DFT results

r2SCAN meta-GGA predicts that SnGe$_2$STe$_2$ (space group No. 164) has a lattice constant a of 4.177 Å, a lattice constant c of 10.26 Å, a density of 5.906 g/cm³, a mean distance to the nearest neighbour of 2.905 Å, a shortest distance from Sn to its first shell of neighbours of 3.135 Å and a longest distance from Sn to its first shell of neighbours of 3.135 Å.

r2SCAN meta-GGA predicts that In7P2As4Sb (space group R3m) (at 6 GPa) has a lattice constant a of 4.199 Å, a lattice constant c of 72.24 Å, a density of 5.814 g/cm³, a mean distance to the nearest neighbour of 2.551 Å, a shortest distance from Sb to its first shell of neighbours of 2.680 Å and a longest distance from Sb to its first shell of neighbours of 2.741 Å.

rev-vdW-DF2 predicts that Se$_3$Te$_2$ (space group No. 9) (+1.2% biaxial strain in the (001) plane) has a lattice constant a of 8.849 Å, a lattice constant b of 13.87 Å, a lattice constant c of 6.522 Å, a density of 4.620 g/cm³, a mean distance to the nearest neighbour of 2.523 Å and a shortest distance from Se to its first shell of neighbours of 2.455 Å.

r2SCAN meta-GGA gives the W-Cu compound W$_6$Cu$_7$ (space group No. 166) a lattice constant a of 4.799 Å, a lattice constant c of 25.86 Å, a density of 14.95 g/cm³, a mean distance to the nearest neighbour of 2.485 Å, a shortest distance from W to its first shell of neighbours of 2.429 Å and a longest distance from W to its first shell of neighbours of 3.027 Å.